First-principles data

Task: estimate the LDA result for L12 AuCu3.
Answer: near-Fermi-level density of states (DOS, window half-width ≈ 0.2 eV) 0.254 states/eV per atom

Q: What does PBE+D3(BJ) give for AlTaSe4 [#187] (under 1.5 GPa pressure)?
A: The a-axis length is 3.450 Å, the unit-cell parameter c is 23.51 Å, the ρ is 7.179 g/cm^3, the mean distance to the closest neighbouring atom is 2.564 Å, the min. Ta–1NN distance is 2.594 Å and the longest Ta bond length in the first coordination shell is 2.601 Å.

Task: estimate the PBEsol result for AgAl [#166].
Answer: a-axis length 2.920 Å, unit-cell parameter c 13.17 Å, ρ 6.907 g/cm^3 and mean distance to the closest neighbouring atom 2.768 Å

Q: What does r2SCAN+D3(BJ) give for LiSb2 [#63] (remark: doubtful: it includes the strain energy of another functional's geometry)?
A: The enthalpy of formation is -0.22 eV/atom.

Task: estimate the PET-OMat-S (machine-learned potential) result for CrMnB8 [#12].
Answer: bulk elastic modulus 269 GPa

Q: What does EAM (force field) give for Ag2CuAl [P4/mmm] (at 4 GPa) (remark: without LO-TO splitting)?
A: The ω_max(Γ) is 288 cm-1.

Q: What does PW91 give for BaSrTa2O6 [#225]?
A: The near-Fermi-level density of states (DOS, window half-width ≈ 0.2 eV) is 0.223 states/eV per atom.

Q: What does MACE-MPA-0 (machine-learned potential) give for SnGe2SiO8 [Pm]?
A: The G_Hill is 127.4 GPa, the polycrystalline Young's modulus (Hill) is 318.4 GPa, the Poisson's ratio from the Hill-averaged bulk and shear moduli is 0.250, the polycrystalline longitudinal elastic wave velocity vl is 8.097 km s⁻¹, the S-wave velocity of the polycrystalline material is 4.675 km s⁻¹ and the θD from elastic constants is 717.8 K.

Task: estimate the PBEsol+U result for ScZnGaO4 [#160].
Answer: theoretical Eg (direct) 2.758 eV

Q: What does GW (G0W0 from PBE) give for 2H-AlP?
A: The theoretical Eg (direct) is 3.340 eV.
Experiment gives AlP (F-43m) a smallest direct gap of 3.62 eV.

Q: What does PET-OMat-S (machine-learned potential) give for ThCu4Al8 [#139]?
A: The cell volume per atom is 15.7 Å^3/atom.

Task: estimate the PBEsol result for ZrTiSiGe [#6] (under uniaxial strain of -0.8% in the [010] direction).
Answer: near-Fermi-level density of states (DOS, window half-width ≈ 0.4 eV) 0.407 states/eV per atom, total energy per atom referenced to zero strain 0.607 meV atom⁻¹ and axial stress under uniaxial loading (tensile positive) -1.425 GPa

Q: What does LDA give for rock salt KCl?
A: The hole effective mass (harmonic mean over directions) is 1.345 m0.

Q: What does r2SCAN+rVV10 give for Ca2ZrTiO6 [#123]?
A: The theoretical Eg (direct) is 2.367 eV.

Q: What does LDA give for Ru3Ni [Pmmm] (+2% biaxial strain in the (001) plane)?
A: The near-Fermi-level density of states (DOS, window half-width ≈ 0.2 eV) is 1.214 states/eV per atom and the average electron speed at the Fermi level is 3.762 10⁵ m/s.

Q: What does GFN1-xTB (tight binding) give for a 2D slab of NbMo2ReS8 (+1% in-plane biaxial strain)?
A: The hole effective mass (harmonic mean over directions) is 1.792 m0, the total energy per atom referenced to zero strain is 1.823 meV atom⁻¹ and the avg. in-plane σ2D (tension > 0) is 0.953 N/m.

Q: What does rev-vdW-DF2 give for WMoTe4 [#187] (under biaxial strain of +0.8% in the (0001) plane)?
A: The theoretical energy gap is 0.66 eV.

Q: What does PBE+D3(BJ) give for SrPbF4 [#123] (constrained to the SrCaF4 lattice)?
A: The theoretical energy gap is 4.01 eV.

Task: estimate the LDA result for Zr2TiSnS8 [C2/m] (+2.4% biaxial strain in the (100) plane).
Answer: total energy per atom referenced to zero strain 5.271 meV atom⁻¹ and mean in-plane stress σ∥ (positive = tensile) 1.610 GPa

Task: estimate the EAM (force field) result for W2NiPt [#25].
Answer: lowest q = 0 optical phonon frequency ν_opt (minus sign if imaginary) 27.24 cm-1

Task: estimate the PBE+U result for Cr7MnO12 [#148].
Answer: enthalpy of formation -2.11 eV/atom

Task: estimate the HSE06 result for Pb4S3Se [Cmmm] (+3% biaxial strain in the (001) plane, other dimensions held).
Answer: theoretical Eg (direct) 1.104 eV

Q: What does PBEsol give for MgPbZrHfO6 [#82]?
A: The enthalpy of formation is -2.78 eV/atom.

Task: estimate the PET-OMat-S (machine-learned potential) result for Pt2Ti2GeSi3 [#6].
Answer: G_Hill 47.75 GPa and polycrystalline Young's modulus (Hill) 127.5 GPa